Within r²SCAN+D3(BJ), monoclinic Sc2Te2ClBr [Cm] is found to have a volume of 34 Å³/atom. Within HSE03, trigonal Ti3Hf3C4 [P3m1] is found to have a volume of 14 Å³/atom. Within PET-OMat-S (machine-learned potential), trigonal Cs2Li4MoO6 [P-3m1] is found to have a volume of 14 Å³/atom. Within HSE, rhombohedral Sc4PtAg2Ga [R-3m] is found to have a volume of 19 Å³/atom. monoclinic Sn5Se2I6 [C2/m] was studied in r²SCAN+rVV10, where its volume equals 35 Å³/atom. Within GGA-PBEsol, hexagonal V2CrB6 [P6/mmm] is found to have a volume of 8 Å³/atom. Within PET-OMAD-S (machine-learned potential), CaY3Ga8 [R3m] is found to have a volume of 19 Å³/atom. Ti2CoRuSi2 [R3m] was studied in SevenNet-0 (machine-learned potential) (remark: doubtful: it relaxed to a cell whose proportions differ from the given one's by over 8%), where its volume equals 14 Å³/atom.